Simulation summary

Compound & Symmetry & System & Method & Remark & Result \\
\hline
ScZn$_{3}$AlO$_{6}$ (scandium zinc aluminum oxide) & R3m & - & r2SCAN & - & lattice constant a 3.215 Å; lattice constant c 41.12 Å \\
TiCoAl$_{5}$ intermetallic & P4/mmm & neutral Ti monovacancy (V$_{\mathrm{Ti}}$), 28-site supercell, all Δμ = 0 relative to the elemental phases & MACE-MPA-0 (machine-learned potential) & - & formation energy 1.86 eV \\
SrRhSn & P4/nmm & (100) surface, 6.7 Å film & HSE06 & - & work function 2.87 eV \\
Li4Cd2Si2SeS5Te2 & P1 & - & r2SCAN & - & hole mass (harmonic mean over directions) 0.975 m_e \\
TaNb$_{2}$Mo$_{3}$ intermetallic & Pmma & neutral Nb-on-Ta antisite (Nb$_{\mathrm{Ta}}$), 24 atoms/cell & r2SCAN & - & density of states within about 0.4 eV of the Fermi level 0.716 states/eV per atom \\
Rh5Co & P-3m1 & (10-10) surface, 6.9 Å film & PBEsol & - & work function 4.90 eV \\
ordered Na$_{0.75}$Li$_{0.25}$PoSeS & C222 & - & HSE06 & doubtful: it includes the strain energy of another functional's geometry & formation energy -0.50 eV/atom \\
MgTiNi$_{4}$ intermetallic & F$\bar{4}$3m & - & r2SCAN & - & density of states within about 0.4 eV of the Fermi level 0.792 states/eV per atom \\
Sc4RuPd3 & P4/mmm & Ni substituting for Ru, 1 in 4 & vdW-DF2 & - & density of states within about 0.4 eV of the Fermi level 0.656 states/eV per atom \\
Au$_{3}$Cu$_{2}$In intermetallic & Cmmm & (010) surface, slab thickness = 19.4 Å & r2SCAN & - & density of states within about 0.2 eV of the Fermi level 0.298 states/eV per atom \\
NaRhS$_{2}$ (sodium rhodium sulfide) & P$\bar{3}$m1 & (11$\bar{2}$0) surface, slab thickness = 9.0 Å & HSE12s & - & ionization energy 5.32 eV \\
Ta$_{2}$Te$_{3}$ (tantalum telluride) & P2$_{1}$/m & - & PET-OMat-S (machine-learned potential) & doubtful: it relaxed to a cell whose proportions differ from the given one's by over 8% & bulk modulus 17 GPa \\